compound & symmetry & method & volume [Å³ per atom] \\
\hline
VBr2 (vanadium dibromide) & R-3m & r2SCAN+rVV10 & 25.2 \\